formula & case & functional & remark & interatomic distance between bonded I and Ti atoms [Å] & I–Al bond length to the surface [Å] & Δz above the uppermost heavy atom of the adsorbate-free surface [Å] \\
\hline
clean (0001) face of Al$_{2}$O$_{3}$ in the alpha phase & I atom (in I3Ti; bonded to Ti, and to Al of the surface; one of 3 alike) of reacted TiI4 (split into I3Ti (on Al and O) and I (on Al)), coverage 0.73 per nm² & r²SCAN+rVV10 & other products may be lower & 2.86 & 2.60 & 2.9 \\